Simulation summary

Q: What does r²SCAN+rVV10 give for a substrate-free HfO2 film 5 cation layers thick, cut parallel to the (101) plane of the tetragonal P42/nmc crystal (indexed with a = 3.6 Å, b = 3.6 Å, c = 5.2 Å, clean slab biaxially strained by +1.5%) (remark: not checked against measurements)?
A: The energy of the equally strained crystal that it was cut from relative to the bulk monoclinic (P21/c) phase without strain is 138.1 meV per cation.

Q: What does one-shot HSE06 on r²SCAN+rVV10 orbitals and geometries give for a polar o-phase (Pca21) Hf0.5Zr0.5O2 (001) film with 6 layers of metal ions and vacuum on both sides (polar axis c, Hf and Zr in alternate planes, at +3% biaxial strain, with 1 × (OH⁻ added on the positive face and H⁺ added on the negative face) per 28 Å² cell) (remark: not checked against measurements)?
A: The energy of the equally strained crystal that it was cut from relative to the bulk monoclinic (P21/c) phase without strain is 145.8 meV per cation.